At the ωB97X-D3(BJ) level, gaseous InHMeCl⁺ (doublet, cation of: chlorohydrido(methyl)indium) shows a Hirshfeld spin population on the methyl ligand of 0.73 and a Hirshfeld spin population on the Cl atom of 0.06.